Calculated properties

According to r²SCAN, LaY2Ni4In2 in C2/m has a real part of the dielectric function at 633 nm of -2.7 and an Im(ε) at 633 nm of 18. At the r2SCAN+rVV10 level, La4Y3MgTe8 in R-3m shows a position of the reflectivity dip of 500 nm and a reflectance at the dip of 11 %.